Computed values

We ran HSE06 on r²SCAN geometries on a Ga atom (bonded to 4 O; 3.61 Å from the defect) at an O vacancy (charge +2; the missing O was bonded to 1 Ga and 3 Zn; nearest metals Ga at 2.3 Å, Zn at 2.6 Å, Zn at 3.1 Å, Zn at 3.5 Å and Ga at 3.6 Å) in amorphous InGaZnO4 of low density (5.53 g/cm³) (remark: such values missed their lab check; a learned potential made the glass) and found that its NQCC C_Q for Ga-71 is -23.2 MHz.